First-principles data

Within HSE06+D3, Se4 Sn1 Zr1 (space group P21/m) is found to have a mean spacing of the layers of 6.364 Å.
Ca2 Ga1 Pd2 (space group C2/c) was studied in MACE-MPA-0 (machine-learned potential), where its formation energy equals -0.8 eV/atom.
Within r2SCAN, a (1 0 0)-oriented surface of Ag2 Ge1 Hg1 Te4 (space group I-42m) (6.3 Å film) is found to have a calculated smallest direct gap of 1.159 eV.
Within HSE06, a (1 1 0)-oriented surface of Cu1 Ti2 W1 (space group P4/mmm) (8.9 Å film) is found to have a work function of 4.5 eV.